First-principles data

r2SCAN with HSE06 band edges predicts that K on Ba's site in Ba2Zr7O16 (R-3) (in the growth that favours it most) (remark: further charges may be stable) has a formation energy with Fermi level in mid gap of -0.70 eV.
r2SCAN+SOC gives FePd$_6$Sn (P4/mmm) an orbital moments (spins along c, Fe) of 0.062 μB and an orbital moments (spins along a, Fe) of 0.062 μB.
r2SCAN+SOC predicts that negative charge carriers (e⁻) in Zn$_7$P$_{10}$ (Fdd2) has a Seebeck coefficient at 300 K (doping 1e+21 per cm³) of -43 μV/K.
r2SCAN gives Rh$_2$PtAl (Cmmm) a field gradient Vzz (Pt) of 10.8 ×10²¹ V/m² and a field gradient's asymmetry (Pt) of 0.90.